Computed values

| crystal | space group | method | remark | mixing energy relative to BaTe and MgTe in the Fm-3m structure [meV per atom] |
|---|---|---|---|---|
| cubic Ba$_3$MgTe$_4$ | Pm-3m | DFT (LDA) | doubtful: the cell and its end members may not have kept one structure | 153.2 |
| tetragonal BaMgTe$_2$ | P4/mmm | hybrid DFT (HSE06) | doubtful: the cell and its end members may not have kept one structure | 256.8 |